Task: estimate the r2SCAN result for Nb2AuC (R-3m) (+1% biaxial strain in the (10-10) plane).
Answer: volume 15.2 Å³ per atom

Task: estimate the r2SCAN result for tetragonal Al₅CoLa (No. 123).
Answer: elastic constant C33 195.1 GPa, elastic constant C44 61.33 GPa, Poisson's ratio (Hill average) 0.193, longitudinal speed of sound in a polycrystal 6.480 km/s, transverse speed of sound in a polycrystal 3.998 km/s and elastic Debye temperature 496.8 K

Q: What does HISS give for orthorhombic CdBeSeTe (No. 25)?
A: The computed smallest direct gap is 2.203 eV.

Task: estimate the MACE-MPA-0 (machine-learned potential) result for hexagonal Ti₅In (No. 187) (at 10 GPa).
Answer: volume 17.0 Å³ per atom

Task: estimate the LDA result for rhombohedral SnGeSeTe (No. 160) (at 1 GPa).
Answer: volume 25.1 Å³ per atom

Q: What does PBEsol+D3(BJ) give for tetragonal CuCdTeF (No. 129)?
A: The computed band gap is 0.00 eV.

Task: estimate the HLE16 result for CsK2LiCl4 (Cmmm).
Answer: mean electronic relative permittivity 2.090 and long-wavelength refractive index (mean over directions) 1.446

Task: estimate the HSE06 result for orthorhombic SnNb₂Ti (No. 40) (remark: doubtful: it includes the strain energy of another functional's geometry).
Answer: formation energy -0.27 eV per atom

Q: What does PBEsol+SOC give for tetragonal InNdOSe₂ (No. 129) (at 3 GPa)?
A: The density of states within about 0.2 eV of the Fermi level is 1.173 states/eV per atom, the largest spin moment on one atom is 2.726 μB and the largest orbital moment on one atom, in size is 2.120 μB.

Q: What does PBEsol give for triclinic In₂MgSeSTe₂ (No. 1) (remark: doubtful)?
A: The mean electronic relative permittivity is 7.892 and the long-wavelength refractive index (mean over directions) is 2.809.

Task: estimate the MACE-MPA-0 (machine-learned potential) result for Na2Ga2O2SSe (Pm) (+2% biaxial strain in the (001) plane).
Answer: energy relative to the unstrained cell 4.117 meV/atom and mean in-plane stress, positive in tension 1.628 GPa

Task: estimate the PBEsol result for monoclinic Al₃Cu₂Co (No. 12).
Answer: density 6.022 g/cm³, mean distance to the nearest neighbour 2.494 Å, lattice constant a 8.219 Å, lattice constant b 5.809 Å, lattice constant c 6.476 Å and β of the conventional cell 107.7 °

Task: estimate the AM05 result for Sc2FeCuCo4C2 (I4/mmm) (at 4 GPa).
Answer: density of states within about 0.2 eV of the Fermi level 0.575 states/eV per atom

Task: estimate the r2SCAN+rVV10 result for Ti5S2Se6Te2 (P3m1) (+2% biaxial strain in the (0001) plane).
Answer: volume 23.2 Å³ per atom

Task: estimate the SevenNet-l3i5 (machine-learned potential) result for SrNiAuCd (R3m).
Answer: volume 23.9 Å³ per atom

Task: estimate the SevenNet-0 (machine-learned potential) result for tetragonal IrLaGe₃ (No. 107).
Answer: formation energy -0.72 eV per atom

Q: What does PET-OMat-S (machine-learned potential) give for triclinic CdZn₃Mg₂S₂Se₄ (No. 1) (under biaxial strain of -3% in the (100) plane) (remark: without LO-TO splitting)?
A: The highest zone-center phonon is 358 cm⁻¹.

As measured, unstrained Si (phase not stated) has a smallest direct gap of 3.4 eV (4.2 K, at the Γ point).
Q: What does r2SCAN give for hexagonal diamond Si (P63/mmc) (-2% biaxial strain in the (11-20) plane) (remark: doubtful: the gap is so narrow that the bands may be crossed or inverted)?
A: The computed smallest direct gap is 1.087 eV.

Q: What does PBEsol give for tetragonal Li₂Au₄YLa₅ (No. 107)?
A: The formation energy is -0.48 eV per atom.

Task: estimate the TM result for cubic AgNi₃N (No. 221).
Answer: volume 10.8 Å³ per atom

Q: What does r2SCANh+SOC give for orthorhombic Bi₂Zn₃Sr₃Na₃As (No. 44)?
A: The volume is 28.1 Å³ per atom.

Q: What does HSE06 give for Ti2Ru3Al (P4/mmm) (+3.6% biaxial strain in the (001) plane, other dimensions held) (remark: without LO-TO splitting)?
A: The highest zone-center phonon is 358 cm⁻¹.

Task: estimate the LDA result for trigonal SnIn₂GeTe₆ (No. 157).
Answer: energy of mixing from InGeTe3 and InSnTe3 in the P-31m structure 3.551 meV/atom

Task: estimate the PBEsol result for YScCu2O2Se2 (P4mm).
Answer: volume 15.1 Å³ per atom

Task: estimate the r2SCAN result for monoclinic ZnCdMgSe₃ (No. 8).
Answer: hole mass (harmonic mean over directions) 0.392 m_e

Task: estimate the PBEsol result for trigonal SnGeSi₄ (No. 156).
Answer: volume 22.6 Å³ per atom

Q: What does r2SCAN give for orthorhombic Ni₂ZrMg (No. 38)?
A: The density is 6.102 g/cm³, the mean distance to the nearest neighbour is 2.527 Å, the lattice constant a is 3.906 Å, the lattice constant b is 3.430 Å, the lattice constant c is 9.460 Å and the mean distance from the Mg site to its 7 nearest neighbours is 2.686 Å.

Task: estimate the LDA result for trigonal TlLiS (No. 156) (remark: doubtful: the k-points may have missed a band edge, or a crossing of bands).
Answer: computed band gap 1.27 eV

Task: estimate the r2SCAN result for MoPt2 (I4/mmm).
Answer: formation energy -0.24 eV per atom

In experiments on MgLa (Pm-3m), the formation enthalpy is -17.991 kJ/mol (298 K).
Task: estimate the HSE06 result for orthorhombic MgLa (No. 74) (remark: doubtful: it includes the strain energy of another functional's geometry).
Answer: formation energy -0.12 eV per atom

Q: What does LDA give for Ge2S2SeTe (P3m1)?
A: The volume is 20.8 Å³ per atom.

Q: What does r2SCAN give for trigonal Zn₂CdTe₃ (No. 156) (remark: without LO-TO splitting)?
A: The highest zone-center phonon is 194 cm⁻¹.